| Crystal | Symmetry | Case | Method | Remark | Result |
|---|---|---|---|---|---|
| tetragonal Ti$_{4}$CoCu$_{3}$ | No. 107 | - | HSE06 | - | calculated E$_{gap}$ 0.00 eV |
| cubic Rb$_{2}$PdH$_{6}$ | No. 225 | +1% biaxial strain in the (001) plane, other dimensions held | LDA+SOC | doubtful | hole effective mass (harmonic mean over directions) 1.995 m_0 |
| trigonal SnSiTe$_{3}$ | No. 162 | - | r2SCAN+rVV10 | - | volume 31.6 Å^3/atom |
| tetragonal Pb$_{2}$HfSnO$_{6}$ | No. 123 | - | r2SCAN | - | D$_{calc}$ 9.736 g/cm3; average nearest-neighbor distance 2.211 Å; a 4.109 Å; cell length c 8.157 Å; average of the 6 shortest interatomic distances from the Sn site 2.045 Å |
| tetragonal Ca$_{7}$Sb$_{3}$O$_{2}$ | No. 139 | - | MS-PBEl | - | DOS near E$_{F}$ (about ±0.4 eV) 0.369 states/eV per atom |
| trigonal FeNi$_{2}$Co$_{9}$N$_{3}$ | No. 164 | - | PBEsol | - | volume 9.9 Å^3/atom |
| rhombohedral ZrTaCoNi$_{3}$ | No. 160 | - | r2SCAN | - | a 4.794 Å; cell length c 11.85 Å; D$_{calc}$ 10.71 g/cm3; average nearest-neighbor distance 2.528 Å |
| monoclinic Mg$_{4}$Ag$_{2}$Au$_{4}$InHg | No. 10 | - | PET-OMat-S (machine-learned potential) | - | volume 18.9 Å^3/atom |
| ZrGa2-type TiAl$_{2}$ | - | +2.25% shear strain between [001] and [010] | MEAM (force field) | - | energy difference ΔE with respect to the unstrained lattice 1.827 meV/atom; shear stress 1.579 GPa |
| tetragonal CsRbH$_{2}$Cl$_{4}$ | No. 97 | at 1 GPa | LDA | - | calculated E$_{g}$^dir 5.118 eV |
| tetragonal Pb$_{2}$ZnSeTe$_{2}$ | No. 139 | - | HISS | - | calculated E$_{gap}$ 0.61 eV |
| triclinic C$_{17}$H$_{22}$O$_{5}$S | No. 1 | - | rVV10 | - | calculated E$_{gap}$ 3.07 eV |
| AgAlGeS4 | I-4 | -1% uniaxial strain along [001] | PBEsol | - | hole effective mass (harmonic mean over directions) 1.179 m_0; median ħω of optical transitions 5.504 eV; energy difference ΔE with respect to the unstrained lattice 0.176 meV/atom; uniaxial normal stress (compression negative) -0.242 GPa |
| TiPt2S6 | R-3 | at 6 GPa | optB88-vdW | - | calculated E$_{gap}$ 0.19 eV |
| orthorhombic PdSn$_{3}$ | No. 59 | - | PET-OMat-S (machine-learned potential) | doubtful: it relaxed to a cell whose proportions differ from the given one's by over 8% | E$_{form}$ -0.22 eV/atom |
| ScTaS4 | P2/m | +2.4% biaxial strain in the (100) plane | r2SCAN+D3(BJ) | - | volume 21.9 Å^3/atom |
| LuGa2 | P6/mmm | - | WC | doubtful: it includes the strain energy of another functional's geometry | E$_{form}$ -0.59 eV/atom |
| orthorhombic Ag$_{3}$AlS$_{4}$ | No. 42 | - | HSE12s | - | calculated E$_{gap}$ 0.00 eV |
| tetragonal Sr$_{4}$Au$_{3}$Sb | No. 139 | -2% biaxial strain in the (001) plane | r2SCAN | - | a 5.390 Å; cell length c 15.67 Å; D$_{calc}$ 7.755 g/cm3; average nearest-neighbor distance 3.287 Å; shortest Sb–neighbor distance in the first coordination shell 3.352 Å; maximum first-shell bond length around antimony 3.352 Å |
| cubic Mo$_{6}$RhPd | No. 200 | - | MACE-MPA-0 (machine-learned potential) | - | VRH shear modulus G 76.69 GPa; polycrystalline Young's modulus (Hill) 209.5 GPa; elastic stiffness constant C$_{11}$ 418.4 GPa; elastic stiffness constant C$_{12}$ 181.9 GPa; elastic stiffness constant C$_{44}$ 57.00 GPa; Poisson's ratio (Hill) 0.366 |
| C6Cl2N4S2 | P21/c | at 6 GPa | rVV10 | - | volume 12.6 Å^3/atom |
| Lu3O8 | P-62m | - | r2SCAN | - | calculated E$_{gap}$ 0.00 eV |
| tetragonal PrSCl | No. 129 | +1.2% shear strain between [110] and [001] | r2SCAN | doubtful | energy difference ΔE with respect to the unstrained lattice 0.376 meV/atom |
| tetragonal Co$_{4}$RuAl$_{3}$ | No. 99 | - | PET-OMat-S (machine-learned potential) | - | E$_{form}$ -0.25 eV/atom |